Simulation summary

Crystal & Space group & Method & Result \\
\hline
Zr$_3$Pt$_2$RuZn$_3$ & P$\bar{6}$2m, hexagonal & DFT-PBEsol & elastic tensor component C$_{33}$ 158.4 GPa; elastic tensor component C$_{44}$ 66.20 GPa; Poisson's ratio (Hill) 0.359; longitudinal acoustic velocity (polycrystalline average) 4.605 km s⁻¹; transverse elastic wave velocity in the polycrystal 2.159 km s⁻¹; Debye temperature (elastic) 283.2 K \\
Fe$_7$Ga & I4/mmm, tetragonal & DFT-PBEsol & elastic tensor component C$_{33}$ 221.0 GPa; elastic tensor component C$_{44}$ 137.8 GPa; maximum site-projected spin moment 2.336 μ_B; Poisson's ratio (Hill) 0.268; longitudinal acoustic velocity (polycrystalline average) 5.563 km s⁻¹; transverse elastic wave velocity in the polycrystal 3.134 km s⁻¹ \\
ordered ScSi$_{0.5}$Ge$_{0.5}$S$_3$ & R3, rhombohedral & rVV10 & elastic tensor component C$_{33}$ 39.99 GPa; elastic tensor component C$_{44}$ 8.84 GPa; Poisson's ratio (Hill) 0.263 \\
LaInAl$_2$N$_4$ & I$\bar{4}$, tetragonal & DFT-PBEsol & elastic tensor component C$_{33}$ 113.2 GPa; elastic tensor component C$_{44}$ 83.39 GPa; Poisson's ratio (Hill) 0.355; longitudinal acoustic velocity (polycrystalline average) 5.619 km s⁻¹; transverse elastic wave velocity in the polycrystal 2.663 km s⁻¹; Debye temperature (elastic) 373.0 K \\
Sr$_2$RuAgSi$_2$ & P$\bar{4}$m2, tetragonal & DFT-PBEsol & elastic tensor component C$_{33}$ 19.07 GPa; elastic tensor component C$_{44}$ 30.18 GPa; Drude plasma energy ħω_p averaged over directions 3.059 eV; ab-plane unscreened plasma frequency 3.097 eV; c-axis Drude plasma frequency 2.980 eV; direction-averaged ρλ 22.40 10⁻¹⁶ Ω m² \\
SrMg$_2$Bi$_2$ & P$\bar{3}$m1, trigonal & DFT-PBEsol & elastic tensor component C$_{33}$ 60.94 GPa; elastic tensor component C$_{44}$ 25.90 GPa; Poisson's ratio (Hill) 0.234; longitudinal acoustic velocity (polycrystalline average) 3.405 km s⁻¹; transverse elastic wave velocity in the polycrystal 2.007 km s⁻¹; Debye temperature (elastic) 210.0 K \\
HfZr$_2$CN$_2$ & I4mm, tetragonal & DFT-PBEsol & elastic tensor component C$_{33}$ 552.5 GPa; elastic tensor component C$_{44}$ 156.2 GPa; Drude plasma energy ħω_p averaged over directions 6.494 eV; ab-plane unscreened plasma frequency 7.187 eV; c-axis Drude plasma frequency 4.819 eV; direction-averaged ρλ 10.38 10⁻¹⁶ Ω m² \\
Mg$_6$AgZn & I4/mmm, tetragonal & DFT-PBEsol & elastic tensor component C$_{33}$ 44.04 GPa; elastic tensor component C$_{44}$ 33.79 GPa; Poisson's ratio (Hill) 0.342; longitudinal acoustic velocity (polycrystalline average) 4.475 km s⁻¹; transverse elastic wave velocity in the polycrystal 2.195 km s⁻¹; Debye temperature (elastic) 270.1 K \\
lithium thiogallate & P$\bar{4}$m2, tetragonal & DFT-PBEsol & elastic tensor component C$_{33}$ 68.18 GPa; elastic tensor component C$_{44}$ 21.91 GPa; Poisson's ratio (Hill) 0.312; longitudinal acoustic velocity (polycrystalline average) 5.154 km s⁻¹; transverse elastic wave velocity in the polycrystal 2.697 km s⁻¹; Debye temperature (elastic) 333.9 K \\
NaMg$_2$GaO$_4$ & I$\bar{4}$2m, tetragonal & DFT-PBEsol & elastic tensor component C$_{33}$ 86.89 GPa; elastic tensor component C$_{44}$ 68.32 GPa; Poisson's ratio (Hill) 0.349; longitudinal acoustic velocity (polycrystalline average) 6.316 km s⁻¹; transverse elastic wave velocity in the polycrystal 3.039 km s⁻¹; Debye temperature (elastic) 439.7 K \\
Hf2InGa & P4/mmm & WC & elastic tensor component C$_{33}$ 186.0 GPa; elastic tensor component C$_{44}$ 78.66 GPa; Poisson's ratio (Hill) 0.295; longitudinal acoustic velocity (polycrystalline average) 4.074 km s⁻¹; transverse elastic wave velocity in the polycrystal 2.198 km s⁻¹; Debye temperature (elastic) 271.8 K \\
Rh$_4$Zn$_3$Al & I4/mmm, tetragonal & DFT-HSE06 & elastic tensor component C$_{33}$ 291.0 GPa; elastic tensor component C$_{44}$ 109.2 GPa; Poisson's ratio (Hill) 0.291; longitudinal acoustic velocity (polycrystalline average) 5.684 km s⁻¹; transverse elastic wave velocity in the polycrystal 3.084 km s⁻¹; Debye temperature (elastic) 432.5 K \\
Cs$_2$MgTiTe$_4$ & I$\bar{4}$2m, tetragonal & DFT-PBEsol & elastic tensor component C$_{33}$ 48.58 GPa; elastic tensor component C$_{44}$ 9.39 GPa; Poisson's ratio (Hill) 0.274; longitudinal acoustic velocity (polycrystalline average) 2.535 km s⁻¹; transverse elastic wave velocity in the polycrystal 1.413 km s⁻¹; Debye temperature (elastic) 140.9 K \\
La$_2$Zn$_3$NiAl$_2$ & P3m1, trigonal & DFT-PBEsol & elastic tensor component C$_{33}$ 77.85 GPa; elastic tensor component C$_{44}$ 35.30 GPa; Poisson's ratio (Hill) 0.307; longitudinal acoustic velocity (polycrystalline average) 4.391 km s⁻¹; transverse elastic wave velocity in the polycrystal 2.317 km s⁻¹; Debye temperature (elastic) 283.9 K \\
ordered KGe$_{0.5}$Sn$_{0.5}$Bi & P3m1, trigonal & HISS & elastic tensor component C$_{33}$ 34.82 GPa; elastic tensor component C$_{44}$ 12.18 GPa; Poisson's ratio (Hill) 0.242; longitudinal acoustic velocity (polycrystalline average) 2.878 km s⁻¹; transverse elastic wave velocity in the polycrystal 1.679 km s⁻¹; Debye temperature (elastic) 167.4 K \\
ordered LaAuSb$_{0.5}$P$_{0.5}$ & P3m1, trigonal & DFT-PBEsol & elastic tensor component C$_{33}$ 99.97 GPa; elastic tensor component C$_{44}$ 45.39 GPa; Poisson's ratio (Hill) 0.303; longitudinal acoustic velocity (polycrystalline average) 3.848 km s⁻¹; transverse elastic wave velocity in the polycrystal 2.045 km s⁻¹; Debye temperature (elastic) 235.9 K \\
NaCaYF6 & P3 & DFT-r2SCAN & elastic tensor component C$_{33}$ 160.2 GPa; elastic tensor component C$_{44}$ 52.52 GPa; Poisson's ratio (Hill) 0.268; longitudinal acoustic velocity (polycrystalline average) 6.165 km s⁻¹; transverse elastic wave velocity in the polycrystal 3.471 km s⁻¹; Debye temperature (elastic) 500.7 K \\
Sn2CGe & P-4m2 & DFT-PBEsol & elastic tensor component C$_{33}$ 107.8 GPa; elastic tensor component C$_{44}$ 47.33 GPa; Poisson's ratio (Hill) 0.296; theoretical Vickers hardness (H$_v$, empirical model) 5.654 GPa; longitudinal acoustic velocity (polycrystalline average) 4.564 km s⁻¹; transverse elastic wave velocity in the polycrystal 2.458 km s⁻¹ \\
CaIn$_2$Si$_2$ & P$\bar{3}$m1, trigonal & DFT-PBEsol & elastic tensor component C$_{33}$ 70.22 GPa; elastic tensor component C$_{44}$ 27.75 GPa; Drude plasma energy ħω_p averaged over directions 2.695 eV; ab-plane unscreened plasma frequency 2.971 eV; c-axis Drude plasma frequency 2.032 eV; direction-averaged ρλ 46.77 10⁻¹⁶ Ω m² \\
CuCdAs & P63mc & DFT-HSE06 & elastic tensor component C$_{33}$ 96.39 GPa; elastic tensor component C$_{44}$ 12.20 GPa; Poisson's ratio (Hill) 0.337; longitudinal acoustic velocity (polycrystalline average) 3.796 km s⁻¹; transverse elastic wave velocity in the polycrystal 1.883 km s⁻¹; Debye temperature (elastic) 227.9 K \\
ordered NaMgP$_{0.5}$As$_{0.5}$ & P4mm, tetragonal & DFT-PBEsol & elastic tensor component C$_{33}$ 69.58 GPa; elastic tensor component C$_{44}$ 16.29 GPa; Poisson's ratio (Hill) 0.251; longitudinal acoustic velocity (polycrystalline average) 5.126 km s⁻¹; transverse elastic wave velocity in the polycrystal 2.955 km s⁻¹; Debye temperature (elastic) 349.0 K \\
GeSbS3 & R3m & rVV10 & elastic tensor component C$_{33}$ 43.57 GPa; elastic tensor component C$_{44}$ 5.24 GPa; Poisson's ratio (Hill) 0.397 \\
Ba$_2$LiAuAs$_2$ & P$\bar{6}$m2, hexagonal & DFT-HSE06 & elastic tensor component C$_{33}$ 70.74 GPa; elastic tensor component C$_{44}$ 28.81 GPa; Poisson's ratio (Hill) 0.222; longitudinal acoustic velocity (polycrystalline average) 3.733 km s⁻¹; transverse elastic wave velocity in the polycrystal 2.232 km s⁻¹; Debye temperature (elastic) 244.3 K \\
potassium tin tribromide & R3c, rhombohedral & vdW-DF-cx & elastic tensor component C$_{33}$ 17.25 GPa; elastic tensor component C$_{44}$ 4.94 GPa; highest phonon frequency at q = 0 for the cell used in the calculation 149.6 1/cm; Poisson's ratio (Hill) 0.410; longitudinal acoustic velocity (polycrystalline average) 2.594 km s⁻¹; transverse elastic wave velocity in the polycrystal 1.011 km s⁻¹ \\